Computed values

Crystal & Symmetry & Case & Method & Calculated band-gap energy [eV] \\
\hline
Sc2Ir2Zn & Immm & - & WC & 0.00 \\
hexagonal MoGa$_2$ & P6$_2$22, no. 180 & - & mBEEF & 0.00 \\
cubic Mo$_3$Cu & Pm$\bar{3}$n, no. 223 & - & HSE06 & 0.00 \\
orthorhombic Ni$_8$Al$_2$P & Immm, no. 71 & uniaxial [100] strain of -1.2% & PBEsol & 0.00 \\
monoclinic La$_4$Al$_3$Cd & C2/m, no. 12 & - & rev-vdW-DF2 & 0.00 \\
monoclinic MgSn$_2$O$_3$ & C2/m, no. 12 & (001) in-plane biaxial strain of -1% & rev-vdW-DF2 & 1.74 \\
trigonal Eu$_2$H$_3$Cl & P$\bar{3}$m1, no. 164 & (0001)-plane biaxial strain: +2.4%, cell clamped out of plane & HSE06 & 1.45 \\
Ru6Al4SiGe & C2/m & +0.5% uniaxial strain along [100] & optB88-vdW & 0.00 \\